When CsCl-type NiMn is calculated with PBEsol (remark: without LO-TO splitting), the highest-frequency Γ mode without LO–TO splitting is 257 cm-1.
When TiHfCO (R3m, No. 160) is calculated with SevenNet-l3i5 (machine-learned potential) (remark: without LO-TO splitting), the highest-frequency Γ mode without LO–TO splitting is 636 cm-1.